Simulation summary

a single Ir adatom on Cu(110) under 1.5% of biaxial compression by RPBE (remark: the same calculation in r2SCAN+rVV10 missed its lab check on metal adatoms; the adatom is metastable, as it's lower once it enters or rearranges the surface) → adsorption energy from the free atom (negative if bound) -4.818 eV
isolated Nb adatom on 2 ML of pseudomorphic Nb on Ta(110) by r2SCAN+rVV10 (remark: this method missed its lab check on metal adatoms; functionals disagree on its spin; the added element's arrangement is assumed) → adsorption energy from the free atom (negative if bound) -5.273 eV